{"formula": "terbium-doped tetragonal ZrO2 (space group P42/nmc) with Tb on 6.25% of its cation sites and compensating vacancies on 1.56% of its O sites", "case": "zero stress, one Zr30Tb2O63 special quasirandom structure (SQS)", "xc": "HSE06 on r²SCAN+rVV10 geometries", "remark": "the same calculation in r2SCAN+rVV10 missed its lab check", "energy relative to the polar o-phase (Pca2_1) [meV per formula unit]": 5.4}
{"formula": "monoclinic (P21/c) HfO2 with Y on 6.25% of the cation sites and compensating vacancies on 1.56% of the O sites, with the dopants filling adjacent cation planes in turn, normal to the polar phase's c axis", "case": "stress-free, Hf30Y2O63 cell", "xc": "r²SCAN+rVV10", "remark": "not checked against measurements", "energy relative to the polar o-phase (Pca2_1) [meV per formula unit]": -35.0}
{"formula": "antipolar orthorhombic (Pbca) Hf0.5Zr0.5O2 with Sc on 3.12% of the cation sites and F on 1.56% of the anion sites", "case": "stress-free, one quasi-random Zr16Hf15ScO63F cell", "xc": "HSE06 on r²SCAN+rVV10 geometries", "remark": "not checked against measurements", "energy relative to the polar o-phase (Pca2_1) [meV per formula unit]": -9.2}
{"formula": "antipolar orthorhombic Pbca Hf0.75Zr0.25O2 with a lanthanum cation fraction of 12.5% and a compensating oxygen-vacancy concentration of 3.12% of O sites", "case": "zero stress, one Hf21Zr7La4O62 special quasirandom structure (SQS)", "xc": "HSE06 on r²SCAN+rVV10 geometries", "remark": "not checked against measurements", "energy relative to the polar o-phase (Pca2_1) [meV per formula unit]": 1.2}
{"formula": "non-polar orthorhombic (Pbcn) HfO2 with N on 1.56% of the anion sites and H on 1.56% of the anion sites", "case": "supercell of Hf32O62NH, σij = 0 for all components", "xc": "r²SCAN+rVV10", "remark": "not checked against measurements", "energy relative to the polar o-phase (Pca2_1) [meV per formula unit]": 79.2}
{"formula": "monoclinic Hf0.25Zr0.75O2, space group P21/c, doped with lanthanum (12.5% of cation sites) and containing 3.12% compensating oxygen vacancies", "case": "zero stress, one Zr21Hf7La4O62 special quasirandom structure (SQS)", "xc": "LDA", "remark": "not checked against measurements; the polar phase is strongly distorted", "energy relative to the polar o-phase (Pca2_1) [meV per formula unit]": 10.4}
{"formula": "monoclinic (P21/c) HfO2 with Tb on 12.5% of the cation sites and compensating vacancies on 3.12% of the O sites", "case": "stress-free, one quasi-random Hf28Tb4O62 cell", "xc": "r²SCAN+rVV10", "remark": "not checked against measurements", "energy relative to the polar o-phase (Pca2_1) [meV per formula unit]": -17.6}
{"formula": "antipolar orthorhombic (Pbca) ZrO2 with Al on 6.25% of the cation sites and compensating vacancies on 1.56% of the O sites, the dopants filling adjacent cation planes in turn normal to the polar phase's b axis", "case": "supercell of Zr30Al2O63, σij = 0 for all components", "xc": "r2SCAN", "remark": "not checked against measurements", "energy relative to the polar o-phase (Pca2_1) [meV per formula unit]": 9.4}
{"formula": "HfO2 in the tetragonal P42/nmc phase with Se at an anion-site fraction of 1.56%", "case": "supercell of Hf32O63Se, σij = 0 for all components", "xc": "PBEsol", "remark": "the same calculation in r2SCAN+rVV10 missed its lab check; the tetragonal cell is distorted, and is tetragonal only on average", "energy relative to the polar o-phase (Pca2_1) [meV per formula unit]": 62.3}
{"formula": "antipolar orthorhombic (Pbca) HfO2 with Y on 12.5% of the cation sites and compensating vacancies on 3.12% of the O sites, with the dopants clustered on neighbouring sites", "case": "stress-free, Hf28Y4O62 cell", "xc": "LDA", "remark": "not checked against measurements", "energy relative to the polar o-phase (Pca2_1) [meV per formula unit]": -11.3}
{"formula": "m-ZrO2 (space group P21/c) with substitutional V at 12.5% of cation sites and N at 6.25% of anion sites", "case": "zero stress, one Zr28V4O60N4 special quasirandom structure (SQS)", "xc": "LDA", "remark": "not checked against measurements; the polar phase is strongly distorted; a more distorted form of the stress-free polar phase is lower", "energy relative to the polar o-phase (Pca2_1) [meV per formula unit]": -27.9}
{"formula": "tetragonal (P42/nmc) HfO2 with La on 12.5% of the cation sites and compensating vacancies on 3.12% of the O sites, with the dopants filling adjacent cation planes in turn, normal to the polar phase's a axis", "case": "stress-free, Hf28La4O62 cell", "xc": "LDA", "remark": "the same calculation in r2SCAN+rVV10 missed its lab check; the tetragonal cell is distorted, and is tetragonal only on average", "energy relative to the polar o-phase (Pca2_1) [meV per formula unit]": -41.3}
{"formula": "antipolar Pbca-HfO2 with 6.25% of the host cations replaced by silicon and 6.25% by titanium", "case": "zero stress, one Hf28Si2Ti2O64 special quasirandom structure (SQS)", "xc": "r2SCAN", "remark": "not checked against measurements; the polar phase is strongly distorted", "energy relative to the polar o-phase (Pca2_1) [meV per formula unit]": 36.7}
{"formula": "antipolar orthorhombic (Pbca) ZrO2 with Mg on 3.12% of the cation sites, compensating vacancies on 1.56% of the O sites and uncompensated vacancies on 1.56% of the O sites", "case": "stress-free, one quasi-random Zr31MgO62 cell", "xc": "HSE06 on r²SCAN+rVV10 geometries", "remark": "not checked against measurements", "energy relative to the polar o-phase (Pca2_1) [meV per formula unit]": -2.9}
{"formula": "antipolar Pbca-HfO2 with 6.25% of the host cations replaced by magnesium and 6.25% by tungsten", "case": "zero stress, one Hf28Mg2W2O64 special quasirandom structure (SQS)", "xc": "PBEsol", "remark": "not checked against measurements", "energy relative to the polar o-phase (Pca2_1) [meV per formula unit]": -10.9}
{"formula": "monoclinic HfO2:S (P21/c, S on 3.12% of anion sites)", "case": "supercell of Hf32O62S2, σij = 0 for all components", "xc": "r²SCAN+rVV10", "remark": "not checked against measurements", "energy relative to the polar o-phase (Pca2_1) [meV per formula unit]": -51.0}
{"formula": "monoclinic ZrO2 (P21/c) alloyed with Si and Ce at 6.25% and 6.25% of the metal sites, respectively", "case": "zero stress, one Zr28Si2Ce2O64 special quasirandom structure (SQS)", "xc": "HSE06 on r²SCAN+rVV10 geometries", "remark": "not checked against measurements; the monoclinic phase is strongly distorted", "energy relative to the polar o-phase (Pca2_1) [meV per formula unit]": -76.8}
{"formula": "monoclinic Hf0.25Zr0.75O2, space group P21/c, doped with magnesium (3.12% of cation sites) and containing 1.56% compensating oxygen vacancies", "case": "zero stress, one Zr24Hf7MgO63 special quasirandom structure (SQS)", "xc": "LDA", "remark": "not checked against measurements", "energy relative to the polar o-phase (Pca2_1) [meV per formula unit]": -40.9}
{"formula": "monoclinic HfO2 (P21/c) alloyed with Ba and Nb at 6.25% and 12.5% of the metal sites, respectively", "case": "zero stress, one Hf26Nb4Ba2O64 special quasirandom structure (SQS)", "xc": "LDA", "remark": "not checked against measurements", "energy relative to the polar o-phase (Pca2_1) [meV per formula unit]": -52.8}